Simulation summary

With HSE06 + transition-state theory with a kT/h prefactor, we obtain for a Ge dangling bond (backed by two Ge and one Si) near the interface of SiO2 on relaxed Si0.25Ge0.75(001) (0.5 Å into the Si0.25Ge0.75 from interface 2, total charge 0, reaction: Ge• + NH3 → Ge-NH2 + H) (remark: one path at one site in one model; the bonds that change differ from those named; the released atom ends up bonded, not free; an end point may not be fully relaxed; the reactants have a lower arrangement; not checked against measurements) a log10 of the zero-point-energy-corrected forward reaction frequency in Hz (s⁻¹) at 125 °C of 1.8 and a log10 of the zero-point-energy-corrected forward reaction frequency in Hz (s⁻¹) at 400 °C of 6.5.
With r2SCAN + transition-state theory with a kT/h prefactor, we obtain for a regular O atom near the interface of SiO2 on Si0.5Ge0.5(001) strained to Si (0.5 Å into the amorphous SiO2 from interface 1, total charge +1, reaction: H in a bond of the channel → H on the interface's O) (remark: one path at one site in one model; the reactants have a lower arrangement; not checked against measurements) a log10 of the zero-point-energy-corrected forward reaction frequency in Hz (s⁻¹) at 125 °C of -4.8 and a log10 of the zero-point-energy-corrected forward reaction frequency in Hz (s⁻¹) at 400 °C of 2.7.
Calculations on a regular Hf-O bond near the interface of HfO2 on Si(001) (1.7 Å into the amorphous HfO2 from interface 1, the upper (001) face of Si against HfO2, total charge 0, reaction: among the atoms of Hf-O + HF, a step that breaks Si-O, O-Hf, O-H and Hf-F and forms Si-F, O-H and O-Hf) with r2SCAN+rVV10 + transition-state theory with a kT/h prefactor (remark: one path at one site in one model; a more direct path may be much lower; an end point may not be fully relaxed; not checked against measurements) yield a log10 of the zero-point-energy-corrected forward reaction frequency in Hz (s⁻¹) at 125 °C of -17.2, a log10 of the zero-point-energy-corrected forward reaction frequency in Hz (s⁻¹) at 400 °C of -4.7, a log10 of the backward rate constant in s⁻¹, including ZPE correction, at 125 °C of 2.0 and a log10 of the backward rate constant in s⁻¹, including ZPE correction, at 400 °C of 6.7.
Calculations on an O vacancy near the SiO₂/Si₀.₇₅Ge₀.₂₅(001) interface, with Si₀.₇₅Ge₀.₂₅ strained to Si (0.9 Å into the Si0.75Ge0.25 from interface 1, total charge 0, reaction: Si-Si + H2O → Si-OH + H-Si) with RPBE + transition-state theory with a kT/h prefactor (remark: one path at one site in one model; the bonds that change differ from those named; the reactants have a lower arrangement; not checked against measurements) yield a log10 of the zero-point-energy-corrected forward reaction frequency in Hz (s⁻¹) at 125 °C of 7.6 and a log10 of the zero-point-energy-corrected forward reaction frequency in Hz (s⁻¹) at 400 °C of 10.0.
With HISS + transition-state theory with a kT/h prefactor, we obtain for a Si dangling bond (backed by three Si, a centre of the Pb family) near the interface of model 3 of the SiO₂/Si(001) interface (0.9 Å into the Si from interface 1, total charge 0, reaction: Si-H + HF → Si-F + H2) (remark: one path at one site in one model; not checked against measurements) a log10 of the zero-point-energy-corrected forward reaction frequency in Hz (s⁻¹) at 125 °C of -7.9 and a log10 of the zero-point-energy-corrected forward reaction frequency in Hz (s⁻¹) at 400 °C of 0.9.
Calculations on a Si dangling bond (backed by three Si) near the interface of Al2O3 on Si(001) (0.5 Å into the Si from interface 2, the lower (001) face of Si against Al2O3, total charge 0, reaction: among the atoms of Si-Cl + H2O, a step that breaks Si-Cl, Al-O and O-H and forms Si-O, Al-Cl and O-H) with HISS + transition-state theory with a kT/h prefactor (remark: one path at one site in one model; a more direct path may be much lower; more than one step, with one saddle converged; not checked against measurements) yield a log10 of the zero-point-energy-corrected forward reaction frequency in Hz (s⁻¹) at 125 °C of 5.4 and a log10 of the zero-point-energy-corrected forward reaction frequency in Hz (s⁻¹) at 400 °C of 8.7.
With r2SCAN+rVV10 + transition-state theory with a kT/h prefactor, we obtain for O-vacancy defect near the interface between GeO₂ and Ge(001) (0.6 Å into the amorphous GeO2 from interface 1, total charge 0, reaction: among the atoms of Ge-Ge + HCl, a step that breaks Ge-Ge and O-H and forms Ge-Cl, Ge-O, Ge-H and Ge-O) (remark: one path at one site in one model; a more direct path may be much lower; may include a change elsewhere in the stack; not checked against measurements) a log10 of the zero-point-energy-corrected forward reaction frequency in Hz (s⁻¹) at 125 °C of 9.5, a log10 of the zero-point-energy-corrected forward reaction frequency in Hz (s⁻¹) at 400 °C of 11.1, a log10 of the backward rate constant in s⁻¹, including ZPE correction, at 125 °C of -12.3 and a log10 of the backward rate constant in s⁻¹, including ZPE correction, at 400 °C of -1.8.
Calculations on a Ga dangling bond (back-bonds to two As and one O) near Al₂O₃ on In₀.₅Ga₀.₅As(001) with a cation-terminated surface (0.5 Å into the In0.5Ga0.5As from interface 1, the upper cation-terminated (001) face of In0.5Ga0.5As against Al2O3, total charge 0, reaction: Ga-H + H2O → Ga-OH + H2) with HSE06 + transition-state theory with a kT/h prefactor (remark: one path at one site in one model; not checked against measurements) yield a log10 of the zero-point-energy-corrected forward reaction frequency in Hz (s⁻¹) at 125 °C of -0.9 and a log10 of the zero-point-energy-corrected forward reaction frequency in Hz (s⁻¹) at 400 °C of 5.0.
Calculations on an O dangling bond (backed by three Hf) near the interface of amorphous HfO₂ on monolayer WS₂ (1.8 Å into the amorphous HfO2 from interface 1, total charge 0, reaction: O-H → bare O + H on a nearby anion) with HSE06+D3(BJ) + transition-state theory with a kT/h prefactor (remark: one path at one site in one model; not checked against measurements) yield a log10 of the zero-point-energy-corrected forward reaction frequency in Hz (s⁻¹) at 125 °C of 6.1, a log10 of the zero-point-energy-corrected forward reaction frequency in Hz (s⁻¹) at 400 °C of 9.1, a log10 of the backward rate constant in s⁻¹, including ZPE correction, at 125 °C of 0.5 and a log10 of the backward rate constant in s⁻¹, including ZPE correction, at 400 °C of 5.8.
Calculations on Si dangling bond (Ge, O, Si back bonds) near the interface in HfO₂/SiO₂/Si₀.₅Ge₀.₅(001) strained to match Si (0.4 Å into the Si0.5Ge0.5 from interface 4, the lower (001) face of Si0.5Ge0.5 against SiO2, total charge 0, reaction: Si-H + HF → Si-F + H2) with r2SCAN+rVV10 + transition-state theory with a kT/h prefactor (remark: one path at one site in one model; not checked against measurements) yield a log10 of the zero-point-energy-corrected forward reaction frequency in Hz (s⁻¹) at 125 °C of -5.7, a log10 of the zero-point-energy-corrected forward reaction frequency in Hz (s⁻¹) at 400 °C of 2.1, a log10 of the backward rate constant in s⁻¹, including ZPE correction, at 125 °C of -19.6 and a log10 of the backward rate constant in s⁻¹, including ZPE correction, at 400 °C of -6.1.